Computed values

BAs (F-43m) with Zn on 6.25% of the B sites (2.3×10²¹ cm⁻³) (periodic array of neutral dopants, at the undoped r2SCAN lattice, no spin-orbit coupling) was studied in r2SCAN meta-GGA (remark: not checked against measurements), where its change in VBM energy due to doping, with the host atom cores as reference equals 0.385 eV, its Bloch character retained by the valence band edge equals 82 %, its Zn character at the top of the valence band equals 7.5 %, its dopant-induced CB edge shift (host-core reference) equals 0.152 eV, its conduction-band-edge spectral weight after doping equals 94 % and its proportion of the CBM wavefunction residing on Zn equals 3.5 %.